{"compound": "Pt2CdZn", "space_group": "P4/mmm", "system": "holes", "method": "r²SCAN with spin–orbit coupling", "remark": "The undoped crystal's own electrons and holes change the coefficient by 10 μV/K or more up to 10²¹ per cm³ at 300 K, up to 10²¹ at 600 K and up to 10²¹ at 900 K, and the second set's often at heavier doping and lower temperature too. Those values hang on the overlap, and on giving electrons and holes the same relaxation time", "Seebeck coefficient at 600 K and a carrier concentration of 1e+18 cm⁻³ [μV/K]": 0, "Seebeck coefficient at 600 K and a carrier concentration of 1e+19 cm⁻³ [μV/K]": 0, "Seebeck coefficient at 600 K and a carrier concentration of 1e+20 cm⁻³ [μV/K]": 0, "Seebeck coefficient at 600 K and a carrier concentration of 1e+21 cm⁻³ [μV/K]": 1}
{"compound": "C12H12CdCl2N2O2", "space_group": "No. 2", "system": "holes", "method": "HSE06 with spin–orbit coupling", "Seebeck coefficient at 600 K and a carrier concentration of 1e+18 cm⁻³ [μV/K]": 727, "Seebeck coefficient at 600 K and a carrier concentration of 1e+19 cm⁻³ [μV/K]": 528, "Seebeck coefficient at 600 K and a carrier concentration of 1e+20 cm⁻³ [μV/K]": 330, "Seebeck coefficient at 600 K and a carrier concentration of 1e+21 cm⁻³ [μV/K]": 134}
{"compound": "Ba2PtO3", "space_group": "Immm", "system": "holes", "method": "HSE06 with spin–orbit coupling", "Seebeck coefficient at 600 K and a carrier concentration of 1e+18 cm⁻³ [μV/K]": 714, "Seebeck coefficient at 600 K and a carrier concentration of 1e+19 cm⁻³ [μV/K]": 516, "Seebeck coefficient at 600 K and a carrier concentration of 1e+20 cm⁻³ [μV/K]": 319, "Seebeck coefficient at 600 K and a carrier concentration of 1e+21 cm⁻³ [μV/K]": 138}
{"compound": "NbO2 (niobium dioxide)", "space_group": "No. 14", "system": "holes", "method": "r²SCAN with spin–orbit coupling", "remark": "The undoped crystal's own electrons and holes change the coefficient by 10 μV/K or more up to 10¹⁸ per cm³ at 300 K, up to 10²⁰ at 600 K and up to 10²¹ at 900 K, and the second set's often at heavier doping and lower temperature too. Those values, of which some even have their sign reversed, hang on the gap, and on giving electrons and holes the same relaxation time. r2SCAN usually makes a gap too narrow. HSE06 gives these bands a gap of 0.99 eV", "Seebeck coefficient at 600 K and a carrier concentration of 1e+18 cm⁻³ [μV/K]": -205, "Seebeck coefficient at 600 K and a carrier concentration of 1e+19 cm⁻³ [μV/K]": -161, "Seebeck coefficient at 600 K and a carrier concentration of 1e+20 cm⁻³ [μV/K]": 216, "Seebeck coefficient at 600 K and a carrier concentration of 1e+21 cm⁻³ [μV/K]": 214}